Calculated properties

Formula  Space group  Case  Functional  Remark  Result
amorphous In-Ga-Zn oxide (In:Ga:Zn = 10:1:1)  -  O atom (bonded to 3 In and 1 Ga; 3.49 Å from the defect) at an O vacancy holding one H (charge -1; as H on metal; the missing O was bonded to 4 In; nearest metals In at 2.2 Å, In at 2.4 Å, In at 2.5 Å, In at 2.6 Å and In at 2.6 Å)  r2SCAN meta-GGA  such values missed their lab check; a learned potential made the glass; it may ionize in a larger cell; metals trap two of the electrons, and in HSE06 such forms are almost never as stable as charge +1; the sign means little, as η is near 1  ¹⁷O quadrupolar coupling constant C_Q 2.23 MHz; electric field gradient asymmetry parameter 0.91
Al₃Li  No. 221  Li randomly substituted for Al, 5.8 per 100 lattice sites, or 8% of the Al sites  r²SCAN on PBEsol geometries  -  density of states at the Fermi level 0.31 states/(eV atom)
the gas-phase dissociation InMeCl⁺ → InMe⁺ + Cl  -  -  ωB97M-V//ωB97X-D3(BJ)  not checked against measurements  D(0 K) 3.26 eV
amorphous Ta2O5 with 4.7 OH per nm²  -  MoCl5 adsorbed on a full inhibitor layer of bis(dimethylamino)dimethylsilane (bound by SiMe2(NMe2)2 + H* → SiC4H12N* + C2H7N; 3.1 per nm²), less one molecule per cell,, 1.27 nm² cell  rev-vdW-DF2//r²SCAN+rVV10  not checked against measurements; one patch of a glass that a learned potential made; the adsorbed precursor is ionized, so this holds only at about one per cell; the slab has a lower form  energy change on adsorption of the intact molecule (negative if bound) -0.85 eV
silicon (Si)  -  complex formed by an interstitial H atom and an interstitial Fe atom (Hᵢ–Feᵢ), net spin 2 μB at charge +1 and 3 μB at charge 0, in a metastable form at charge 0  r2SCAN meta-GGA  such values missed their lab check  ΔE_rel at q = +1, initial geometry q = 0 0.57 eV
MnP-type nickel monosilicide  -  complex formed by a missing Ni atom and a substitutional Ru impurity at the Ni site (V_Ni–Ru_Ni), in the lowest form on its migration path  r2SCAN meta-GGA  a rival form or path lies close; not checked against measurements  defect relaxation volume 1.4 Å3
β-gallium oxide  No. 12  substitutional Ta impurity at the Ga site (Ta_Ga), in its lowest form at each charge  r2SCAN meta-GGA  the supercell may bias an open shell's anisotropy; not checked against measurements  lowest principal value of the defect elastic dipole, q = +1, Fermi energy at the valence-band maximum (expansion positive) 5.7 eV; intermediate principal double-force moment of the defect (elastic dipole, positive = expansive), charge +1, Fermi level at the top of the valence band 6.5 eV; maximum eigenvalue of the elastic dipole tensor P_ij for q = +1 and E_F = E_VBM (positive = expansive) 11.6 eV
tetragonal (P42/nmc) HfO2 with Si on 3.12% of the cation sites and Sn on 3.12% of the cation sites  -  stress-free, one quasi-random Hf30SiSnO64 cell  r2SCAN meta-GGA  not checked against measurements; the tetragonal cell is distorted, and is tetragonal only on average  pseudocubic lattice parameter, shortest axis 5.055 angstrom; intermediate axis length of the pseudocubic unit cell 5.069 angstrom; longest pseudocubic lattice constant 5.215 angstrom
electron-attachment-induced fragmentation of vapor-phase SeH(NH₂) into Se(NH₂)⁻ and neutral H  -  -  r²SCAN-D4//ωB97X-D3(BJ)  not checked against measurements  minimum energy thermochemically required for the reaction at 0 K 1.44 eV
hydroxyl-covered (0001) face of alpha-Al₂O₃ bearing 15.3 bridged OH groups per square nanometre  -  C atom (in C3H8AlO2; bonded to 3 H and C; one of 2 alike) of the adsorbed product of the step O-AlMe(OiPr)* + H2O → O-Al(OH)(OiPr)* + CH4 (earlier: AlMe2(OiPr) monomer binds at O-H and loses Me as CH4), coverage 0.73 per nm²  r²SCAN ΔSCF on r²SCAN+rVV10 geometries  not checked against measurements; the product may have lower forms  C 1s ΔBE relative to C bound to 3 H and C in gas-phase DMAI -1.27 eV; initial-state part of the C 1s shift (relative to C bonded to 3 H and C in gaseous AlMe2(OiPr)) -0.44 eV; final-state (screening) part of the C 1s shift (relative to C bonded to 3 H and C in gaseous AlMe2(OiPr)) -0.83 eV
CHCHCH₂O(ads) → CCHCH₂O(ads) + H(ads) on the Co(0001) surface  -  -  harmonic transition-state theory on RPBE//rev-vdW-DF2  -  log10(k_f/s⁻¹) at 200 °C 10.4; log10(k_f/s⁻¹) at 300 °C 11.0; log10(k_f/s⁻¹) at 400 °C 11.3; base-10 logarithm of the per-site reverse rate constant in s⁻¹ at 300 °C and unit coverages 8.4
amorphous InGaZnO4 (cooled at 3 K/ps)  -  O atom (bonded to 1 In and 3 Zn; 3.79 Å from the defect) at an O vacancy (charge +2; the missing O was bonded to 1 In, 1 Ga and 2 Zn; nearest metals Zn at 2.1 Å, Zn at 2.2 Å, Ga at 2.2 Å, In at 2.3 Å and Ga at 2.9 Å)  LAK on r²SCAN geometries  such values missed their lab check; a learned potential made the glass; the sign means little, as η is near 1  ¹⁷O quadrupolar coupling constant C_Q -0.99 MHz